When Ni8Si16H (Imm2) (no spin) is calculated with r2SCAN, the density is 4.79 g/cm³, the cohesive energy is 4.83 eV/atom and the states at Fermi level is 0.282 per eV per atom.
We ran r2SCAN on TaCN₃ (R-3c, no. 167) and found that its density is 8.08 g/cm³ and its cohesive energy is 6.42 eV/atom.
When Sr3Ge2As4 (P-1) is calculated with PBEsol, the density is 4.88 g/cm³ and the energy above competing phases is 20 meV/atom.
When LiBaSnTaO6 (R3) is calculated with r2SCAN, the density is 6.85 g/cm³, the energy above competing phases is 93 meV/atom and the cohesive energy is 5.82 eV/atom.